Compound & Space group & System & Theory & Remark & Result \\
\hline
monoclinic HZO & No. 4 & B$_{i}$, alloy with ordered site occupancies & HSE06 & - & shortest B–O separation, defect charge +3 1.45 Å; shortest B–O separation, defect charge -1 1.48 Å \\
rhombohedral indium gallium zinc oxide & No. 160 & B$_{O}$, substitutional site 3a, coordination number 3 with Ga ligands, mean bond length at the site 1.91 Å & HSE06 & this charge state isn't settled & shortest B–O separation, defect charge +5 1.37 Å; distance of the B atom from the lattice site, charge +5 2.48 Å; shortest B–O separation, defect charge +3 1.39 Å; distance of the B atom from the lattice site, charge +3 2.55 Å \\